Q: What does r2SCAN on a learned potential's paths give for Znᵢ diffusion in ZnRuO₄ in P2/c (ion charge: 2, path: the easiest that leads in all three directions)?
A: The migration barrier E_m for 3D percolation is 1.23 eV.